DFT results

In the lab, unstrained Al2O3 (θ, C2/m) shows a band gap of 7.4 eV. With HSE06@PBE, we obtain for theta-Al₂O₃ (+3% biaxial strain in the (001) plane) a calculated energy band gap of 6.08 eV.
With DFT-r2SCAN, we obtain for rhombohedral ordered AlP₀.₂₅As₀.₇₅ in R3m, No. 160 (+3% biaxial strain in the (0001) plane, other dimensions held) a calculated energy band gap of 1.74 eV.
With DFT-PBE, we obtain for Zr3C in R-3c a calculated energy band gap of 0.00 eV.
With rev-vdW-DF2, we obtain for rhombohedral NiTiCl₆ in R3, No. 146 (-3% biaxial strain in the (0001) plane) a calculated energy band gap of 1.13 eV.
With DFT-PBE, we obtain for a sheet of CdFePBr (remark: not the ground state) a calculated energy band gap of 0.00 eV.
Calculations on WMoTe4 in Pm (-3% biaxial strain in the (001) plane) with PBE+D3(BJ) yield a calculated energy band gap of 0.00 eV.
Calculations on CdPbTe2 in P-4m2 (on the lattice of CdHgTe2) with DFT-HSE06 yield a calculated energy band gap of 0.78 eV.
Calculations on rhombohedral MgScGaO₄ in R3m, No. 160 (-1.5% biaxial strain in the (0001) plane) with WC yield a calculated energy band gap of 3.30 eV.
Calculations on monoclinic ordered Cs₀.₅Rb₀.₅ScSe₂ in C2/m, No. 12 (-1.5% uniaxial strain along [001], other dimensions held) with DFT-PBE yield a calculated energy band gap of 1.30 eV.
In experiments on ZrSiO4 (phase not stated), the band gap is 6.5 eV. Calculations on cubic ZrSiO₄ in F-43m, No. 216 with GW (G₀W₀@PBEsol) yield a calculated energy band gap of 7.17 eV.
With mBJ, we obtain for YAlN2 in Ima2 a calculated energy band gap of 2.67 eV.
As measured, unstrained HfN (Fm-3m) has a band gap of 0 eV (a metal, no gap). Calculations on rock-salt HfN in Fm-3m (-3% uniaxial strain along [001], other dimensions held) with DFT-PBE yield a calculated energy band gap of 0.00 eV.
Calculations on tetragonal Sr₂TiMnO₆ in P4/mmm, No. 123 (-1.6% biaxial strain in the (001) plane) with SCAN (remark: not the ground state) yield a calculated energy band gap of 0.35 eV.
In the lab, CaTiO3 (Pnma) shows a band gap of 3.6 eV (approximate). Calculations on cubic CaTiO₃ with DFT-PBEsol yield a calculated energy band gap of 1.89 eV.
Experimentally, SnO2 (rutile, P42/mnm) has a band gap of 3.7 eV (0 K). Calculations on trigonal SnO₂ in P3₂21, No. 154 with HSE06@PBE yield a calculated energy band gap of 3.28 eV.
As measured, HfTiO4 (orthorhombic, Pbcn) has an optical gap of 3.42 eV (film, annealed, indirect allowed transition, XPS Hf:Ti 0.38:0.62, optical absorption). With GW (G₀W₀@PBE), we obtain for HfTiO4 in Pc (on the lattice of HfZrO4) a calculated energy band gap of 4.46 eV.